Simulation summary

Within r2SCAN+rVV10, TlRuO₃ (space group R-3, No. 148) is found to have a mean electron mass of 5.50 m_e.
Within r²SCAN, Na2TlNpS4 (space group P2/m) is found to have a mean electron mass of 3.80 m_e.